Computed values

We ran r²SCAN on a tetragonal SrIr2Si2(100) slab in I4/mmm, #139 (12.3 Å film) and found that its γ_surf is 1.71 J/m^2.

When the (101) surface of KRh2P2 in I4/mmm (3.7 Å film) is calculated with PET-OMAD-S (machine-learned potential), the γ_surf is 1.07 J/m^2.